Calculated properties

Q: What does PBEsol give for NbTi2ZrGe2 (P4mm, No. 99)?
A: The lowest optical phonon at the zone centre (negative if imaginary) is 110.6 cm⁻¹, the resistivity from phonons at 300 K (in the basal plane) is 27.78 μΩ cm, the resistivity from phonons at 300 K (along c) is 71.56 μΩ cm, the electron-phonon coupling constant λ is 0.379 and the electrons' mean free path at 300 K is 3.976 nm.

Q: What does EAM (force field) give for AlNi6Zr (P4/mmm, No. 123) (at 16 GPa)?
A: The lowest optical phonon at the zone centre (negative if imaginary) is 144.9 cm⁻¹.

Task: estimate the r²SCAN result for C-type Lu2Si2O7 (-3% biaxial strain in the (100) plane).
Answer: lowest optical phonon at the zone centre (negative if imaginary) 87.44 cm⁻¹, mean electronic relative permittivity 3.145 and long-wavelength refractive index (mean over directions) 1.773
In the lab, Lu2Si2O7 (C2/m) shows a refractive index of 1.74 (Ce-doped).

Task: estimate the PBEsol result for ZnNiAgLa (R3m, No. 160).
Answer: lowest optical phonon at the zone centre (negative if imaginary) 92.23 cm⁻¹, resistivity from phonons at 300 K (in the basal plane) 19.14 μΩ cm, resistivity from phonons at 300 K (along c) 51.21 μΩ cm, electron-phonon coupling constant λ 0.423 and electrons' mean free path at 300 K 5.909 nm

Task: estimate the MACE-MPA-0 (machine-learned potential) result for Nb11Os (Immm) (at 12 GPa).
Answer: lowest optical phonon at the zone centre (negative if imaginary) 121.9 cm⁻¹

Task: estimate the HISS result for Sr3PBr3 (Pm-3m, No. 221).
Answer: lowest optical phonon at the zone centre (negative if imaginary) 31.99 cm⁻¹

Q: What does r²SCAN give for SnHgCu2Se2Te2 (Fmm2, No. 42) (-0.5% uniaxial strain along [010])?
A: The lowest optical phonon at the zone centre (negative if imaginary) is 32.11 cm⁻¹.

Task: estimate the MACE-MPA-0 (machine-learned potential) result for ZnAgCu2 (P4/mmm, No. 123).
Answer: lowest optical phonon at the zone centre (negative if imaginary) 107.2 cm⁻¹

Q: What does SevenNet-l3i5 (machine-learned potential) give for Mn5SSe3Te (R3m, No. 160) (remark: not the ground state)?
A: The lowest optical phonon at the zone centre (negative if imaginary) is 22.34 cm⁻¹.

Q: What does PET-MAD-S 1.6 (machine-learned potential) give for ZnCoRhTa (I-4m2, No. 119) (at 20 GPa)?
A: The lowest optical phonon at the zone centre (negative if imaginary) is 174.1 cm⁻¹.

Q: What does PBEsol give for DyNaS2 (R-3m, No. 166) (+1% biaxial strain in the (11-20) plane)?
A: The lowest optical phonon at the zone centre (negative if imaginary) is 113.8 cm⁻¹.

Q: What does LDA give for HgInF3 (Pm-3m, No. 221)?
A: The lowest optical phonon at the zone centre (negative if imaginary) is -125.4 cm⁻¹.